First-principles data

compound; system; theory; TS bond length of the new H-O bond [Å]; TS bond length of the new H-Hf bond [Å]; H-H distance at the transition state (a bond that the reaction breaks) [Å]; transition-state ν_imag (lower bound) [1/cm]
bare (-111) surface of monoclinic HfO2; reaction H2 → H* + H* (dissociative adsorption), cell area 1.31 nm²; r2SCAN+rVV10; 1.25; 2.09; 1.03; 939